Simulation summary

Q: What does HSE06 ΔSCF on r²SCAN+rVV10 geometries give for a surface Mg atom (bonded to 5 O, and to F of the adsorbate; 1.1 Å below the adsorbate-free surface's top heavy atom; one of 3 alike) beside reacted HF (split into F (on Mg) and H2O (with OH from the slab, with no bond to the surface)) on OH-terminated MgO(111) with a bridging OH density of 13.1 nm⁻² (θ = 1.09 nm⁻²) (remark: its lab check passed, but had no case like this; other products may be lower)?
A: The EB(Mg 2p3/2) − EB(substrate Mg 2p3/2) is 0.31 eV.